- rock salt caesium chloride: GW (G₀W₀@PBE) calculated bandgap 7.55 eV; vs experiment: CsCl (CsCl type, Pm-3m): band gap = 8.3 eV (mostly low-temperature values)
- cubic Ag₃CdNiSe₄ (P-43m, no. 215), spins alternating (110) planes: DFT-PBEsol DOS within ~0.4 eV of EF 0.755 states/eV per atom, largest single-site spin moment (m_max) 0.505 μ_B